DFT results

GeOs5TaTi3 (P21/m); r2SCAN; volume: 14.7 Å³ per atom
Mg31O40RuZn8 (P4/m); r2SCAN; volume: 9.4 Å³ per atom
AlF7Zr (P21/c); r2SCAN; volume: 11.6 Å³ per atom
Ge4Sn3Zr10 (P31m), spin-paired calculation; r2SCAN; volume: 20.9 Å³ per atom